First-principles data

- trigonal NiMn2O6 (space group No. 162): r2SCAN+U+rVV10 distance between the nearest nickel and oxygen atoms 1.87 Å, distance between the nearest manganese and oxygen atoms 1.90 Å
- tetragonal MnPd9Cu2 (space group No. 123): DFT (r2SCAN) distance between the nearest palladium and copper atoms 2.70 Å, minimum Pd–Pd interatomic distance 2.71 Å, distance between the nearest manganese and palladium atoms 2.73 Å
- monoclinic O2F (space group No. 8): r2SCAN+rVV10 minimum O–O interatomic distance 1.17 Å, distance between the nearest oxygen and fluorine atoms 1.73 Å
- hexagonal Ca3PdIn3Sn2 (space group No. 189): DFT (r2SCAN) distance between the nearest palladium and indium atoms 2.89 Å, distance between the nearest indium and tin atoms 2.98 Å, distance between the nearest calcium and palladium atoms 3.09 Å
- monoclinic GdSbI6 (space group No. 5): r2SCAN+rVV10 distance between the nearest antimony and iodine atoms 3.02 Å, distance between the nearest gadolinium and iodine atoms 3.05 Å
- hexagonal SrIn2 (space group No. 194): DFT (r2SCAN) minimum In–In interatomic distance 3.01 Å, distance between the nearest strontium and indium atoms 3.34 Å
- monoclinic K4Ba3PaO8 (space group No. 12): DFT (r2SCAN) distance between the nearest protactinium and oxygen atoms 2.23 Å, distance between the nearest barium and oxygen atoms 2.44 Å, distance between the nearest potassium and oxygen atoms 2.76 Å
- monoclinic Yb3OSF5 (space group No. 6): DFT (r2SCAN) distance between the nearest ytterbium and oxygen atoms 2.21 Å, distance between the nearest ytterbium and fluorine atoms 2.23 Å, distance between the nearest ytterbium and sulfur atoms 2.82 Å
- rhombohedral MgHgBr2 (space group No. 166): r2SCAN+rVV10 distance between the nearest magnesium and bromine atoms 2.65 Å, distance between the nearest mercury and bromine atoms 3.68 Å
- orthorhombic RbPbGaTe3 (space group No. 63): r2SCAN+rVV10 distance between the nearest gallium and tellurium atoms 2.60 Å, distance between the nearest lead and tellurium atoms 3.17 Å, distance between the nearest rubidium and tellurium atoms 3.68 Å
- Cu2ZnAsS4 (space group I-42m): DFT (r2SCAN) distance between the nearest copper and sulfur atoms 2.28 Å, distance between the nearest zinc and sulfur atoms 2.34 Å, distance between the nearest arsenic and sulfur atoms 2.39 Å
- tetragonal Rh2FeAl (space group No. 123): DFT (r2SCAN) distance between the nearest rhodium and aluminum atoms 2.58 Å, distance between the nearest rhodium and iron atoms 2.58 Å
- trigonal BiPoI (space group No. 156): r2SCAN+rVV10 distance between the nearest bismuth and polonium atoms 3.11 Å, distance between the nearest bismuth and iodine atoms 3.31 Å
- HoPtAl (space group Pnma): DFT (r2SCAN) distance between the nearest platinum and aluminum atoms 2.58 Å, distance between the nearest holmium and platinum atoms 2.83 Å
- Ca2YRhO6 (space group P21/c): DFT (r2SCAN) distance between the nearest rhodium and oxygen atoms 1.95 Å, distance between the nearest yttrium and oxygen atoms 2.21 Å, distance between the nearest calcium and oxygen atoms 2.34 Å
- tetragonal CaMnZnP (space group No. 129): DFT (r2SCAN) distance between the nearest manganese and phosphorus atoms 2.41 Å, minimum Zn–Zn interatomic distance 2.69 Å, distance between the nearest calcium and phosphorus atoms 3.01 Å
- HgPdF5 (space group C2/c): DFT (r2SCAN) distance between the nearest palladium and fluorine atoms 1.95 Å, distance between the nearest mercury and fluorine atoms 2.21 Å
- CaY2Cu2 (space group P4/mbm): DFT (r2SCAN) minimum Cu–Cu interatomic distance 2.68 Å, distance between the nearest yttrium and copper atoms 2.94 Å, distance between the nearest calcium and copper atoms 3.17 Å
- C13H9AlBCl6N (space group P-1): r2SCAN+rVV10 distance between the nearest hydrogen and carbon atoms 1.08 Å, minimum C–C interatomic distance 1.37 Å, distance between the nearest nitrogen and carbon atoms 1.38 Å, distance between the nearest nitrogen and boron atoms 1.50 Å, distance between the nearest boron and chlorine atoms 1.72 Å, distance between the nearest aluminum and chlorine atoms 2.13 Å
- tetragonal Ti2AgZn3 (space group No. 123): DFT (r2SCAN) distance between the nearest silver and zinc atoms 2.77 Å, distance between the nearest titanium and zinc atoms 2.79 Å
- orthorhombic CsNpSF2 (space group No. 63): DFT (r2SCAN) distance between the nearest neptunium and fluorine atoms 2.24 Å, distance between the nearest neptunium and sulfur atoms 2.88 Å, distance between the nearest cesium and fluorine atoms 2.97 Å
- Pt9Zn2Ga (space group P4/mmm): DFT (r2SCAN) distance between the nearest platinum and zinc atoms 2.75 Å, distance between the nearest platinum and gallium atoms 2.76 Å, minimum Pt–Pt interatomic distance 2.76 Å
- CrNi2Pd9 (space group P4/mmm): DFT (r2SCAN) distance between the nearest nickel and palladium atoms 2.70 Å, minimum Pd–Pd interatomic distance 2.71 Å, distance between the nearest chromium and palladium atoms 2.72 Å
- orthorhombic Sr2Rh2Ir (space group No. 71): DFT (r2SCAN) minimum Rh–Rh interatomic distance 2.52 Å, distance between the nearest rhodium and iridium atoms 2.62 Å, distance between the nearest strontium and rhodium atoms 3.19 Å